formula & space group & system & functional & remark & substitution energy [eV] \\
\hline
Mg$_3$Pb$_4$S$_3$Se$_4$ & Cm & Sb substituting for Se (SbSe) (site 4 of 4), 1 in 12 & LDA & doubtful: it includes the strain energy of another functional's geometry & 2.10 \\
CV$_2$ & P$\bar{3}$m1 & Cd substituting for vanadium ($\mathrm{Cd_{V}}$), 1 in 18 & r2SCAN & - & 3.72 \\
La$_2$Rh$_4$AgSn$_3$ & C222 & Sb substituting for Sn (SbSn) (8-fold site), 1 in 9 & rev-vdW-DF2 & doubtful: it includes the strain energy of another functional's geometry & -0.21 \\
Bi$_2$O$_2$Te & I4/mmm & N substituting for Te (NTe), 1 in 5 & HSE06 & doubtful: it includes the strain energy of another functional's geometry & 6.28 \\
Ca2Pt3PdAl4 & P-4m2 & Ir substituting for Pt (4-fold site), 1 in 12 & PBEsol & - & 0.58 \\
Ni$_3$AgIn$_2$ & P$\bar{6}$m2 & Zn substituting for In (ZnIn) (6-fold site), 1 in 12 & BLYP & doubtful: it includes the strain energy of another functional's geometry & 0.12 \\
PtNb$_2$Te$_6$ & C2/m & Mo substituting for Nb (MoNb), 1 in 10 & rVV10 & - & 1.04 \\
Ba$_2$Ti$_{13}$O$_{22}$ & Cmce & S substituting for O (SO) (site 5 of 7), 1 in 44 & r2SCAN+D3(BJ)-ATM & - & 4.36 \\
TeI4 & P-1 & Cl substituting for I (1-fold site), 1 in 24 & rVV10 & - & -0.24 \\
GaAlSb2 & C222 & Si substituting for Sb, 1 in 16 & LDA & doubtful: it includes the strain energy of another functional's geometry & 0.51 \\
In$_2$Ga$_3$Al$_3$P$_8$ & Pm & Si substituting for Al (SiAl) (site 2 of 3), 1 in 6 & PBEsol & - & 1.63 \\
SrMgIrGe$_2$ & I$\bar{4}$m2 & Sb substituting for Ge (SbGe), 1 in 10 & r2SCAN & - & -0.20 \\
Ti3Mo2Ni & P4/mmm & Ta substituting for Mo, 1 in 8 & r2SCAN & - & 0.39 \\
PbSn$_4$Te$_5$ & C2/m & Sb substituting for Sn (SbSn) (site 2 of 2), 1 in 12 & HSE06 & doubtful: it includes the strain energy of another functional's geometry & 1.17 \\
AgAlTe$_2$ & I$\bar{4}$2d & Na substituting for Ag (NaAg), 1 in 8 & r2SCAN & - & -1.34 \\
CaIn$_2$O$_4$ & Cmcm & F substituting for O (FO) (next to 2 Ca and 3 In), 1 in 16 & r2SCAN+D3(BJ)-ATM & doubtful: it includes the strain energy of another functional's geometry & 0.22 \\
InTe & I4/mcm & Gd substituting for In (4-fold site), 1 in 16 & HSE06 & doubtful: it includes the strain energy of another functional's geometry & -2.12 \\
Hf$_2$PdNiSi$_4$ & Pm & Sb substituting for Si (SbSi) (site 4 of 4), 1 in 16 & OFR2 & doubtful: it includes the strain energy of another functional's geometry & 0.44 \\
MnN & I4/mmm & P substituting for N, 1 in 16 & PET-OMat-S (machine-learned potential) & doubtful & 2.12 \\
Y$_3$GaO & Cmcm & Cd substituting for Ga (CdGa), 1 in 6 & optB88-vdW & doubtful: it includes the strain energy of another functional's geometry & 0.80 \\
MgZnSeTe & R3m & Bi substituting for Se (BiSe), 1 in 16 & r2SCAN & - & 3.61 \\
HfMoN & P3m1 & P substituting for N (PN), 1 in 9 & LDA & doubtful: it includes the strain energy of another functional's geometry & 2.04 \\
Hf$_2$Zr$_3$S$_7$Se$_3$ & - & Ti substituting for Hf (TiHf) (next to 2 S and 4 Se) in a sheet, 1 in 4 & PBEsol & doubtful: it relaxed to a cell whose proportions differ from the given one's by over 8% & 0.77 \\
GaAl$_3$N$_3$P & Cm & Mg substituting for Al (MgAl) (site 4 of 6), 1 in 18 & r2SCAN & - & 0.56 \\
TaNbW$_2$C$_3$ & R3m & Si substituting for C (SiC) (site 3 of 3), 1 in 12 & PBEsol & - & 2.95 \\
InGaNAs & Pmc2$_1$ & O substituting for N (ON), 1 in 8 & LDA & doubtful: it includes the strain energy of another functional's geometry & -1.90 \\
Ta$_2$NbSi$_3$C$_6$ & P3m1 & Ge substituting for C (GeC) (site 6 of 6), 1 in 24 & PET-OMAD-S (machine-learned potential) & - & 2.26 \\
Pb7SnS8 & I4/mmm & Sb substituting for Pb (site 1 of 2), 1 in 14 & r2SCAN+rVV10 & doubtful & 1.60 \\
SrRuCoAs$_2$ & I$\bar{4}$m2 & K substituting for Sr (KSr), 1 in 5 & HSE06 & - & 1.29 \\
Ba3ZrTa2O9 & P4/mmm & N substituting for O (site 2 of 4), 1 in 18 & MS-PBEl & - & 2.54 \\
Sr$_2$TaN$_3$ & C2/c & Se substituting for N (SeN) (site 1 of 4), 1 in 12 & LDA & doubtful: it includes the strain energy of another functional's geometry & 2.23 \\
La$_3$BiO & R$\bar{3}$m & S substituting for O (SO), 1 in 9 & MS0 & doubtful: it includes the strain energy of another functional's geometry & 2.62 \\